DFT results

VTa2NbC4 (space group R-3m), (11-20) surface, 6.2 Å film by r2SCAN → work function φ 4.10 eV